compound  symmetry  case  functional  result
Al2B3N5  Cm  C dopant on a N site (C_{N}) (site 3 of 5), x_C = 6.67%  r2SCAN meta-GGA  lattice constant a 5.676 Å; lattice constant b 2.679 Å; lattice constant c 11.60 Å; mean distance from the doped site to its 3 nearest neighbours 1.548 Å; change in volume per atom 0.684 %
Ti4CN3  Pmmm  Cl substituting for N (site 2 of 2), 8.33% Cl  DFT-LDA  lattice constant a 3.005 Å; lattice constant b 4.244 Å; lattice constant c 6.020 Å; mean distance from the doped site to its 6 nearest neighbours 2.323 Å; change in volume per atom 3.763 %